compound  space group  method  remark  ΔE_mix vs. R3m Li2MgCoN2 and R3m Li2CdCoN2 [meV atom⁻¹]
Li4MgCdCo2N4  No. 6  SOGGA  not the ground state; doubtful: the cell and its end members may not have kept one structure  67.65